DFT results

diamond cubic Si (Fd-3m), interstitial Si, charge +1, spin 1/2, about C3v symmetry, nucleus: Si with 5 Si at 2.35 to 2.52 Å, 2.52 Å from the atom with the most spin, mean of 3 alike; r2SCAN on HSE06 geometries (remark: this charge is never the stable one; the isotropic part lacks core polarization); ²⁹Si isotropic hyperfine coupling constant: -4.12 MHz; axial component b of the ²⁹Si hyperfine tensor (A∥ = a + 2b): -0.76 MHz